Si(100) 2×1 with both atoms of every dimer bearing one Cl, etch step (*Si)2(*SiCl)SiCl + Br(g) → Si-Br-Si, with the radical bridging the two atoms whose bond has parted (Br• breaking the Si-Si dimer bond), periodic surface cell, 1.18 nm² in area / rev-vdW-DF2//r²SCAN+rVV10 (remark: r2SCAN+rVV10 missed its lab check on barriers; a barrierless path may exist; other bonds change too; semilocal DFT tends to lower or remove radicals' barriers; the path was followed in a higher electronic state; the saddle covers only part of the step; without the halogen atom's spin-orbit coupling) / transition-state energy vs. reactants at infinite separation: -0.27 eV